First-principles data

- aqueous cleavage of the B-N bond of B(OH)2-NHBH2 (a cluster model of boron nitride) by water (helped by H3PO4), microsolvated by 3 extra waters, 1 mol/L etchant, associative route: LC-ωPBE-D3(BJ)/SMD//B3LYP-D4 (remark: this method missed its lab check; in ωB97M-V/SMD it lies below a neighboring minimum, so is no barrier from that side) relative Gibbs energy of TS3 (B-N scission, 25 °C, separated reactants = 0) 54.8 kJ/mol
- dissociation of adsorbed cyclo[CH(SiH3)CHCHCHCH] into adsorbed Cp and SiH3 on Si-terminated IrSi(011) (lattice parameters b < a < c): r²SCAN+rVV10//rev-vdW-DF2 (remark: the same calculation in rev-vdW-DF2 missed its lab check; a much lower path may exist; it probably has a faster way to split) activation energy (E_a) relative to the adsorbed reactant state 2.11 eV, E_a,app (from the gas-phase reactant) 0.04 eV
- amorphous HfO2 with 6.7×10¹⁴ OH/cm², reaction [C2H5O]* + Hf(NMe2)4 → NMe2* + [C2H5O]Hf(NMe2)3 (Hf(NMe2)4 = tetrakis(dimethylamido)hafnium) at a full inhibitor layer of ethanol (bound by EtOH + OH* → C2H5O* + H2O; 5.9 per nm²), supercell area 1.19 nm², p_gas = 10 Pa: transition-state theory on rev-vdW-DF2//r²SCAN+rVV10 (remark: not checked against measurements; from a constrained structure, not a true saddle; one patch of a glass that a learned potential made; with estimated vibrations) log₁₀ of the net reaction rate per surface site (s⁻¹) at 150 °C, side reactions ignored -32.5, log₁₀ of the net reaction rate per surface site (s⁻¹) at 250 °C, side reactions ignored -27.8, log₁₀ of the net reaction rate per surface site (s⁻¹) at 350 °C, side reactions ignored -24.6
- surface decomposition of SiCl4* to SiCl3* + Cl* on the Si termination of NbSi2(10-12): rev-vdW-DF2 silicon-chlorine distance in the activated complex (bond being broken) 2.17 Å, TS imaginary mode frequency with a frozen slab (absolute value) 85 cm⁻¹, total net Bader charge of the adsorbed species in the TS geometry -0.28 e, E_ZPE(TS) − E_ZPE(IS) -0.02 eV
- Tc–La pair (neutral atoms, isolated), lowest-energy electronic state found: scalar-relativistic r²SCAN E(HOMO) at a distance of 0.35 Å -3.32 eV, E(HOMO) at a distance of 0.4 Å -4.64 eV, E(HOMO) at a distance of 0.45 Å -4.91 eV, E(HOMO) at a distance of 0.5 Å -4.07 eV, E(HOMO) at a distance of 0.6 Å -4.72 eV, E(HOMO) at a distance of 0.7 Å -3.56 eV
- the product complex of the gas-phase abstraction WCl5 + SiCl3 → WCl4 + SiCl4, triplet: ωB97X-D3(BJ) d(W–Cl) for the bond broken by the reaction 2.72 Å, W-Cl Mayer bond order (bond broken by the reaction) 0.26, d(Si–Cl) for the bond formed by the reaction 2.07 Å, Mayer bond order of the Si–Cl bond formed in the reaction 1.06
- YNi2Si2 [#139], structure optimized with r2SCAN: LAK + Boltzmann transport with a constant mean free path (remark: the same calculation in r2SCAN missed its lab check; the mean Hall coefficient's sign depends on the scattering that is assumed) ordinary Hall effect (OHE) coefficient in a weak a-axis magnetic field at 295 K (negative for electrons) 0.339 ×10⁻¹⁰ m³/C, low-field ordinary Hall coefficient R_H at 295 K for B ∥ c -1.25 ×10⁻¹⁰ m³/C, low-field ordinary Hall constant at 295 K, averaged over field directions (positive if hole-like) -0.190 ×10⁻¹⁰ m³/C
- amorphous indium gallium zinc oxide with an atomic ratio of In:Ga:Zn = 2:2:1, In atom (bonded to 6 O; 3.34 Å from the defect) at interstitial H (charge -1; as a hydroxyl; nearest metals Zn at 2.5 Å, In at 2.7 Å, In at 2.8 Å, Ga at 2.9 Å and Zn at 2.9 Å): HSE06 on r²SCAN geometries (remark: such values missed their lab check, which had only other elements; a learned potential made the glass; it may ionize in a larger cell; metals trap two of the electrons, and in HSE06 such forms are almost never as stable as charge +1; includes a lasting rearrangement of the glass) ¹¹⁵In NQCC (C_Q) 154 MHz
- Si(100)-(2×1), with one H on each dimer atom, etch step (*Si)2(*SiH)GeF + HF(g) → (*Si)2GeF2 + *SiH2 (HF breaking the Ge-Si dimer bond; Ge in place of the reacting Si atom), 1.18 nm² cell: r²SCAN+rVV10 (remark: not checked against measurements) adsorption energy E_ads prior to reaction, with negative values for exothermic adsorption -0.48 eV, product energy with respect to the separated reactants -0.73 eV
- clean (100) surface of TiN, reaction Et2S → C4H9S* + H* (by C-H scission, with the H going to the surface's N; Et2S = diethyl sulfide), surface cell area 1.16 nm²: optB88-vdW//r²SCAN+rVV10 (remark: r2SCAN+rVV10 missed its lab check on barriers) ΔE‡ (from the adsorbed state) 1.31 eV, energy of the transition state with respect to the separated reactants 0.25 eV
- gaseous IrF4⁺, triplet, cation of: iridium tetrafluoride: r²SCAN-D4//ωB97X-D3(BJ) (remark: a ground state's spin is unsure) quintet-state electronic energy with respect to the triplet state 0.28 eV, E(singlet) − E(triplet) 0.68 eV
- the gas-phase reaction Pd(iPr-amd)2 → Pd(iPr-amd) + iPr-amd, iPr-amd: N,N'-diisopropylacetamidinato: a collision-limit estimate on PBE0-D3(BJ) (remark: not checked against measurements) upper-bound log10 k(p→∞) at 200 °C, with k in s⁻¹ -11.8, upper-bound log10 k(p→∞) at 300 °C, with k in s⁻¹ -5.9, upper-bound log10 k(p→∞) at 400 °C, with k in s⁻¹ -1.7
- gas-phase silylation Pt(CH3)3Cp + SiH4 → Pt(SiH3)(CH3)3 + CpH: PW6B95-D3(BJ)//ωB97X-D3(BJ) (remark: not checked against measurements; a species has a lower, rearranged form) enthalpy of reaction at 298 K 74.1 kJ/mol
- hydroxylated alpha-Al2O3 (0001) surface with 15.3 bridging OH groups per square nanometre, reaction O-AlMe(OiPr)* + H2O → O-Al(OH)(OiPr)* + CH4 (co-reactant's ligand exchange; following O-H* + AlMe2(OiPr) → O-AlMe(OiPr)* + CH4; the grafted Al is bonded to one O and one OH of the surface), 1.37 nm² supercell: r²SCAN+rVV10 Bader partial charge of the reacting aluminum atom at the transition state 2.58 e, Bader partial charge of the reacting carbon atom at the transition state -0.57 e, Bader partial charge of the reacting oxygen atom at the transition state -1.28 e, Bader partial charge of the reacting hydrogen atom at the transition state 0.49 e
- diamond (C), In on a lattice site (In_C), most favourable atomic arrangement for each defect charge: HSE relaxation volume for q = +1, E_F at the VBM 15.7 Å^3, relaxation volume for q = +1, E_F at the CBM 16.5 Å^3, dΔE_f/dε for (001) in-plane biaxial strain (positive in tension), q = +1, ε_F = 0 at the VBM -811 meV/%, lowest slope of formation energy vs. tensile strain among defect orientations, uniaxial stress along [110], charge +1, Fermi level at the valence band maximum -442 meV/%, max. dE_f/dε over orientations (uniaxial stress ∥ [110], tensile ε > 0, q = +1, E_F = E_VBM) -361 meV/%
- reaction Ir(hfac)* + O* → Ir(CF3C(O)CC(CF3)O)* + OH* on Ir(211), hfac: hexafluoroacetylacetonate: optB88-vdW//rev-vdW-DF2 (remark: this method puts whole depositions too far uphill) ΔE_r (each adsorbed species calculated separately) 0.05 eV